Calculated properties

Si0.5Ge0.5(100), with OH on each dimer's Si and H on its Ge, on alternate sides of the row, after replacing 0.8 OH per nm² by F, in-plane supercell area: 1.23 nm2 | r²SCAN+rVV10 (remark: from a provisional projection; one random arrangement of the alloy) | pre-modification mean ICOHP of intact back-bonds to Ge and Si at surface Si sites that receive 1 added F: -5.35 eV | ⟨ICOHP⟩ after modification (intact back bonds to Ge and Si, surface Si with 1 added F): -5.43 eV